crystal; system; method; remark; result
La(iPrCp)3 adsorbed on α-cristobalite SiO2(101) with 4.9 single silanols per nm²; not dissociated, surface concentration 0.61E14 cm-2; RPBE-D3//r2SCAN+rVV10; the same calculation in r2SCAN+rVV10 missed its lab check; adsorption energy (negative if bound) -1.32 eV
low-density a-InGaZnO₄ (ρ = 5.53 g/cm³); "O atom (bonded to 1 Ga and 2 Zn; 3.65 Å from the defect) at interstitial H (charge +1; as a hydroxyl; nearest metals In at 2.5 Å, Zn at 2.6 Å, In at 2.6 Å, Zn at 2.7 Å and Ga at 2.9 Å)"; LAK on r2SCAN geometries; "such values missed their lab check; a learned potential made the glass; includes a lasting rearrangement of the glass; the sign means little, as η is near 1"; ¹⁷O C_Q -4.64 MHz